crystal  symmetry  system  method  remark  result
interstitial carbon near the interfaces of SiO2 with the two polar faces of 4H-SiC (model 3)  -  SiO2/4H-SiC(0001) Si-face interface 1, 4.8 Å into the amorphous SiO2, neighbours 1 O, 1 Si at q = +2 and 1 O, 2 Si at q = -2  DFT-HSE06  one site in one model; its depth differs with its charge; this method missed its lab check  Fermi contact term of the C-13 hyperfine interaction on the highest-spin-density atom, charge state -1 43.0 MHz
sapphire (Al2O3)  -  interstitial fluorine atom, direction-averaged, q = +1, n_def = 1e20 cm⁻³, carrier-phonon scattering not included  r²SCAN + T-matrix and Boltzmann transport  this method missed its lab check on dopants that give free carriers; the defect's scattering is probably a little low; may not be converged in the phonon mesh  suppression of the phonon thermal conductivity at 300 K 25 %; added lattice thermal resistivity Δ(1/κL) at 300 K 8.4 m K/kW
an extra Y atom in amorphous SiOₓ with x = 1.5  -  charge +1, mean over cells' lowest sites  DFT-r2SCAN  the glass is a bond-switching model  total magnetic moment 0.0 μB
Si-I  -  interstitial silicon, M_tot = 0 μ_B at q = +2, M_tot = 1 μ_B at q = +1  DFT-HSE06  one charge is never the lowest (negative U); such barriers missed their lab check, and real ones can be far lower  classical hole capture barrier at charge +1 from the configuration coordinate diagram 0.09 eV
shorted capacitor with a tetragonal BaTiO3 (001) ferroelectric layer (P4mm) on SrRuO3(001) with SrO termination and under Ag(001)  -  slab of 17 cation planes, TiO2-terminated, cubic perovskite SrRuO3 and fcc Ag strained to fit the film, sharp single-domain model, P directed toward the bottom interface after spontaneous reversal of the starting upward P  r²SCAN+rVV10  the same calculation in HSE06 missed its lab check; sensitive to spin; carriers spilled into the film in r2SCAN+rVV10, so barriers and fields reflect a pinned band edge, not the interface  electron barrier Φe at the interface with negative bound polarization charge -0.03 eV; n-type Schottky barrier with polarisation pointing towards the interface 0.14 eV; hole injection barrier at the electrode from which the polarization points away 2.25 eV; EF − EV at the interface that the polarisation points towards 2.09 eV
Ta  P42/mnm  interstitial He, another low site, He next to 4 Ta, 1.88 Å from the nearest ideal Ta site  PBEsol on rescaled r²SCAN geometries  not checked against measurements  energy relative to the most stable r2SCAN site (He with 4 Ta neighbors) excluding zero-point energy 0.23 eV
extra O atom at an interstitial site near the amorphous Al2O3/amorphous SiO2 interface  -  z = 0.9 Å into a-Al2O3 (z = 0 at interface 2), nearest bonded atoms 4 Al at q = +2 and 4 Al at q = -2  DFT-HSE06  one site in one model; the defect moves or rebonds away from this site; this method missed its lab check  (0/-2) charge transition level above the VBM of amorphous Al2O3 1.42 eV; Ec − E(0/-2), amorphous Al2O3 4.01 eV; (0/-2) charge transition level above the VBM of amorphous SiO2 1.91 eV; Ec − E(0/-2), amorphous SiO2 5.56 eV
In-O bond breaking by H2O in the water-solvated In(OH)F(H2O)-OIn(OH)2(H2O) cluster model of In2O3  -  pure-water hydrolysis, 3 explicit water molecules added  LC-ωPBE-D3(BJ)/SMD//B3LYP-D4  this method missed its lab check; includes the metal's uptake of water; the metal may hold too few waters; forms with a further bridge, which can be much lower, were left out  G(reactant complex) − G(separated reactants) at 25 °C -56.0 kJ/mol; ΔGTS relative to the free reactants for In–O bond scission at 25 °C -22.1 kJ/mol; Gibbs free energy of the product complex relative to the separated reactants at 25 °C -28.8 kJ/mol